According to r2SCAN, ScMg2Pd2Zn2 (space group C2/m) has a ρ × λ (worst axis) of 12.2 ×10⁻¹⁶ Ω m².
According to r2SCAN, Hf2IrCu (space group #11) has a ρ × λ (worst axis) of 21.9 ×10⁻¹⁶ Ω m².
At the r2SCAN level, Mg8IrSn2 (space group #71) shows a ρ × λ (worst axis) of 26.6 ×10⁻¹⁶ Ω m².
According to r2SCAN, HfWCr (space group Imma) has a ρ × λ (worst axis) of 18.2 ×10⁻¹⁶ Ω m².
According to r2SCAN, Sr2AgIn2 (space group #38) has a ρ × λ (worst axis) of 40.7 ×10⁻¹⁶ Ω m².
At the r2SCAN level, Zr2Rh3Au (space group P-3m1) shows a ρ × λ (worst axis) of 24.8 ×10⁻¹⁶ Ω m².
According to r2SCAN, Ag4AuF5 (space group #71) has a ρ × λ (worst axis) of 691 ×10⁻¹⁶ Ω m².
At the r2SCAN level, Mg2RhIn2 (space group #141) shows a ρ × λ (worst axis) of 18.5 ×10⁻¹⁶ Ω m².